Simulation summary

Ti3PtSi4 in #6, Zr on the Ti site (Zr_Ti) (site 3 of 3), 1 in 12 by PBEsol -> DOS near EF (about ±0.4 eV) 0.601 states/eV per atom
YRu3B2 in #191, P on the B site (P_B), 16.7% P by PBE -> DOS near EF (about ±0.4 eV) 0.577 states/eV per atom
Ta3VW2N6 in Pmm2, O substituting for N (next to 4 Ta and 2 W), 16.7% O by LDA -> DOS near EF (about ±0.4 eV) 0.486 states/eV per atom
dizirconium silicide in #140, As on the Si site (As_Si), 1 in 8 by PBEsol -> DOS near EF (about ±0.4 eV) 0.533 states/eV per atom
NiAs-type nickel bismuthide, Sb on the Bi site (Sb_Bi), 25% Sb by rev-vdW-DF2 -> DOS near EF (about ±0.4 eV) 0.621 states/eV per atom
TiMo3C2N2 in #164 by PBE -> DOS near EF (about ±0.4 eV) 0.371 states/eV per atom
RuRh in R-3m, neutral Rh vacancy, 32-atom cell by TPSS -> DOS near EF (about ±0.4 eV) 1.211 states/eV per atom
W3ReS6Se2 in #8, P on the Se site (P_Se) (next to 2 Re and 1 W), 16.7% P by GFN1-xTB (tight binding) (remark: doubtful: it relaxed to a cell whose proportions differ from the given one's by over 8%) -> DOS near EF (about ±0.4 eV) 0.159 states/eV per atom
TiTaRuCo in #99 by BLYP -> DOS near EF (about ±0.4 eV) 0.916 states/eV per atom, spin polarisation in the vicinity of the Fermi level 2.39 %, largest local spin magnetic moment μ_spin 1.045 μ_B
Co4Ti3Al in #229, Ge on the Al site (Ge_Al), 1 in 4 by PBEsol -> DOS near EF (about ±0.4 eV) 0.915 states/eV per atom, spin polarisation in the vicinity of the Fermi level 19.90 %, total magnetization of the cell 8.576 μ_B, largest local spin magnetic moment μ_spin 0.564 μ_B
CoCdAs in #129, neutral As self-interstitial (As_i), 24-atom cell by optB88-vdW -> DOS near EF (about ±0.4 eV) 0.604 states/eV per atom, spin polarisation in the vicinity of the Fermi level -1.46 %, total magnetization of the cell 0.471 μ_B, largest local spin magnetic moment μ_spin 0.079 μ_B
Ti2Sn2S5Te3 in #6, Cl on the S site (Cl_S) (site 4 of 5), 20% Cl by TPSS -> DOS near EF (about ±0.4 eV) 0.344 states/eV per atom